Computed values

| compound | space group | case | functional | remark | result |
|---|---|---|---|---|---|
| gas-phase reaction In(dmae)3 → In(dmae)2 + dmae | - | dmae: 2-dimethylaminoethoxo | a collision-limit estimate on PBE0-D3(BJ) | not checked against measurements | maximum possible log10 k∞ at 200 °C, k∞ in s⁻¹ -12.9; maximum possible log10 k∞ at 300 °C, k∞ in s⁻¹ -6.9; maximum possible log10 k∞ at 400 °C, k∞ in s⁻¹ -2.6 |
| polar orthorhombic HfO₂ | #29 | hafnium–oxygen divacancy (V_Hf–V_O), charge -1, spin 1/2, on the O site with 3 Hf at a mean 2.10 Å, about C1 symmetry, nucleus: O with 3 Hf at 2.09 to 2.10 Å, 2.71 Å from the atom with the most spin | PBEsol on HSE06 geometries | this charge is never the stable one; the electron may be partly the host's own | ¹⁷O hyperfine coupling (Axx + Ayy + Azz)/3 -4.38 MHz; anisotropic ¹⁷O hyperfine coupling constant b (A∥ = a + 2b) -4.78 MHz; e²qQ/h for ¹⁷O 1.24 MHz; integrated spin magnetization in the atom's Voronoi volume 0.029 electrons |
| HfZrO₄ | #7 | Hf-site Mg (Mg_Hf), total magnetic moment 1 μB for q = -1 and 0 μB for q = -2 | HSE06 | one charge is never the lowest (negative U); such barriers missed their lab check, and real ones can be far lower | classical barrier to electron trapping by the defect in charge state -1, from configuration-coordinate curves 1.92 eV |
| Sc₂Ni₂In | #127 | r²SCAN geometry | PBEsol | - | mean Fermi velocity vF 4.00 ×10⁵ m/s |
| InGaZnO₄ | #10 | H–O defect pair (Hᵢ–Oᵢ), Ga and Zn ordered in rows, charge +1, on the O site with 1 Ga at 1.94 Å and 3 In at 2.21 to 2.23 Å, atom: Ga with 5 O at 1.86 to 2.11 Å, 2.4 Å from the defect | PBEsol ΔSCF on r²SCAN geometries | such values missed their lab check, which had only other elements | ΔEB(Ga 2p) relative to the perfect crystal 0.57 eV |
| transformation of HF plus SiH(OH)(GeH₃)(SiH₃) into SiF(OH)(GeH₃)(SiH₃) plus H₂ under aqueous conditions | - | purely implicit solvation in pure water, undissociated molecules at 1 M | ωB97M-V/SMD//B3LYP-D4 | checked against only a few measurements; the continuum hydrates HF too weakly | G(products) − G(reactants) at 25 °C -109.3 kJ/mol; electronic energy change of the reaction -105.3 kJ/mol |
| methylated amorphous SiO₂ as a model for SiOCH, with 2.8 Si–CH₃ nm⁻² and 1.4 OH nm⁻² | - | reaction [C5H8O2]H* + RuO4 → [C5H8O2]ORuO2(OH)* at a full inhibitor layer of pivalic acid (bound by tBuCOOH + OH* → C5H9O2* + H2O; 0.7 per nm²), 1.45 nm² surface unit cell, gas-phase pressure of 10 Pa | transition-state theory on ωB97M-V//r²SCAN+rVV10 | not checked against measurements; its electronic state is in doubt; one patch of a glass that a learned potential made; the slab may have a lower form; with estimated vibrations | base-10 logarithm of the per-site net rate in s⁻¹ at 150 °C, assuming no competing reactions -6.5; base-10 logarithm of the per-site net rate in s⁻¹ at 250 °C, assuming no competing reactions -5.2; base-10 logarithm of the per-site net rate in s⁻¹ at 350 °C, assuming no competing reactions -4.3 |
| half-Heusler MgPdSb | F-43m | - | PBEsol + Boltzmann transport | the same calculation in r2SCAN missed its lab check | resistivity due to electron-phonon scattering at 295 K 9.83 μΩ-cm; resistivity due to electron-phonon scattering at 373 K 12.6 μΩ-cm; resistivity due to electron-phonon scattering at 673 K 23.0 μΩ-cm |
| pristine tungsten (110) substrate | - | Si atom (in H7NSi3; bonded to 2 H and N, and to 2 W of the surface; Si-N 1.82 Å, Si-surface W 2.53 to 2.65 Å) of reacted trisilylamine (split into H8NSi3 (on W) and H (on W)), surface coverage 0.88 nm⁻² | PBEsol ΔSCF on r²SCAN+rVV10 geometries | not checked against measurements; other products may be lower | vacuum-referenced Si 2p3/2 BE shift (adsorbate-free substrate's work function added) from the gas-phase SiH₃(NSi₂H₆) value for Si with bonds to 3 H and N -1.61 eV |
| CH₂CH* → CH₂* + CH* on TaN(10-11) (ε phase, N-term.) | - | - | rev-vdW-DF2 | not checked against measurements | ΔE_rxn (species adsorbed separately) -0.55 eV |
| Ti₅Si₃ | #193 | 0.2 atomic percent excess silicon | RPBE + transition-state theory with r²SCAN vibrations | the same calculation in r2SCAN missed its lab check on diffusion in compounds; a lower path may exist | Arrhenius activation energy of the basal-plane mass-transport diffusion coefficient of complete formula units (not a tracer coefficient) at 300 °C 4.51 eV; lg(D⊥c/(cm²/s)) for net, non-tracer transport of complete formula units, T = 100 °C -62.0; lg(D⊥c/(cm²/s)) for net, non-tracer transport of complete formula units, T = 300 °C -40.7; lg(D⊥c/(cm²/s)) for net, non-tracer transport of complete formula units, T = 400 °C -34.8 |
| bare α-Al2O3(0001) | - | reaction Al* + 3 Hacnac(g) → Al vacancy holding 3 H + Al(acnac)3(g) (acnac = 4-iminopent-2-en-2-olate) at a top Al atom (originally bonded to 3 O), 1.37 nm² cell | HSE06-D3(BJ)//r²SCAN+rVV10 | r2SCAN+rVV10 missed its lab check on which materials etch | overall reaction energy, normalized per atom removed -2.10 eV |
| aqueous cleavage of the Si-N bond of SiF3-NHSiH3 (a cluster model of silicon nitride) by acetic acid | - | 3 added explicit waters, c(etchant) = 1 mol/L, along the associative path | ωB97M-V/SMD//B3LYP-D4 | this method missed its lab check; ωB97M-V's Si-N barriers are far below those from measured etch rates | gas-phase ΔEel part of the activation Gibbs energy at 25 °C 52.8 kJ/mol; implicit solvation term in ΔG‡ (25 °C) 5.4 kJ/mol; ZPE part of the Gibbs barrier (25 °C) -12.1 kJ/mol; thermal enthalpy contribution to ΔG‡ at 25 °C -0.1 kJ/mol; entropic contribution (−TΔS‡) to the Gibbs free energy of activation at 25 °C -0.8 kJ/mol |
| vacant O site in amorphous In–Ga–Zn oxide (In:Ga:Zn = 2:1:3) | - | model 3 (162 atoms/cell) | DD-PBE0 + transition-state theory with r²SCAN prefactors | a learned potential made the glass; not checked against measurements; a lower path may be missing | defect diffusivity at 100 °C in charge state +2, as log10(D in cm²/s) -19.9; defect diffusivity at 200 °C in charge state +2, as log10(D in cm²/s) -15.9; defect diffusivity at 300 °C in charge state +2, as log10(D in cm²/s) -13.3; defect diffusivity at 400 °C in charge state +2, as log10(D in cm²/s) -11.4 |
| Ru(CO)₄⁻ formation by electron attachment to gas-phase RuI(CO)₄ with loss of a neutral iodine atom | - | - | B2GP-PLYP-D3(BJ)//ωB97X-D3(BJ) | not checked against measurements | thermochemical threshold at 0 K -0.13 eV |
| clean Si(100)-p(2×2) with buckled dimers | - | surface Si atom (bonded to 3 Si, and to S of the adsorbate; 0.4 Å below the adsorbate-free surface's top heavy atom) beside reacted SF6 (split into F3S (on Si) and 3 × F (on Si)), surface coverage 0.85 nm⁻² | r²SCAN on r²SCAN+rVV10 geometries | other products may be lower | ground-state q_Bader(Si) 0.31 e; Bader charge on Si in the core-hole state, including the charge of the hole -0.82 e |
| OH/δ-Ni₂Si(100) (Ni-terminated, axes b < a < c) | - | - | rev-vdW-DF2 | this method missed its lab check | formation energy ΔEf with respect to gaseous H₂O and H₂ -0.66 eV |
| gas-phase reaction Ti(NEtMe)4 + H2S → Ti(NEtMe)3(SH) + HNEtMe | - | - | PBE0-D3(BJ) | not checked against measurements; a lower saddle may have been missed; the barrier from the reactants' complex may be much higher | enthalpy of activation, ΔH‡, at T = 298 K for a single step, with separated reactants as the zero of enthalpy -5.4 kJ/mol; activation entropy at 298 K and 1 bar for a single step, relative to separated reactants -168 J/(mol K) |
| dissociation of surface-bound cyclo[CCHCHCHCH] into cyclo[CCCHCHCH]* and H* on NbSi₂(10-12) terminated by Si | - | - | rev-vdW-DF2 | this method missed its lab check; the surface itself rearranges | energy barrier for the surface reaction from the adsorbed initial state 1.01 eV |
| homogeneous gas-phase silylation step Rh(CH₂CHCH₂)₃ + SiH₄ → Rh(CH₂CHCH₂)₂(SiH₃) + CH₃CHCH₂ | - | - | transition-state theory with Eckart tunneling on PW6B95-D3(BJ)//ωB97X-D3(BJ) | not checked against measurements; part of the path wasn't followed, so the barrier may be higher | log10 of the bimolecular rate constant in cm³/(molecule·s) at 100 °C (high-pressure limit) -21.9; log10 of the bimolecular rate constant in cm³/(molecule·s) at 200 °C (high-pressure limit) -20.1; log10 of the bimolecular rate constant in cm³/(molecule·s) at 300 °C (high-pressure limit) -18.9; log10 of the bimolecular rate constant in cm³/(molecule·s) at 400 °C (high-pressure limit) -18.1 |
| In adatom defect on a suspended 1T-HfS₂ monolayer | - | - | HSE06 | depends on the cell's size; not checked against measurements | binding energy of the free neutral atom to the sheet (positive if bound) 1.85 eV |
| decomposition of CHCCCHC* into CHCC* + CHC* on the Si-terminated (021) facet of TiSi₂ in the C49 structure (cell axes a < c < b) | - | - | optB88-vdW//rev-vdW-DF2 | not checked against measurements; the surface itself rearranges | ΔE_rxn (species adsorbed separately) 0.17 eV |
| gaseous OsI3 | - | name: osmium triiodide | binary-encounter-Bethe (BEB) theory on Hartree-Fock orbitals with an ωB97M-V threshold | not checked against measurements; Hartree-Fock's electronic state may differ from DFT's | electron-impact ionization rate constant (Maxwellian EEDF, Te = 2 eV) 8.9e-16 m³/s; electron-impact ionization rate constant (Maxwellian EEDF, Te = 3 eV) 6.6e-15 m³/s; electron-impact ionization rate constant (Maxwellian EEDF, Te = 5 eV) 3.8e-14 m³/s; electron-impact ionization rate constant (Maxwellian EEDF, Te = 10 eV) 1.7e-13 m³/s |
| Si-terminated ZrSi₂(021) slab with W substituted at one Si site 5.3 Å below the surface | - | axes c < a < b, W relaxes off the site | r²SCAN+rVV10 on rescaled rev-vdW-DF2 geometries | the same calculation in rev-vdW-DF2 missed its lab check on pure metals | ΔE_sub (W from W(s), Si to Si(s)) 3.21 eV |